BaRhIrSi2 (I-4m2); r2SCAN; number of 5p electrons per barium atom in filled states 6.0; Ba 5p-band center vs. EF (occupied states) -13.71 eV; number of 4d electrons per rhodium atom in filled states 8.4; Rh 4d-band center vs. EF (occupied states) -3.39 eV; number of 5d electrons per iridium atom in filled states 8.2; Ir 5d-band center vs. EF (occupied states) -3.62 eV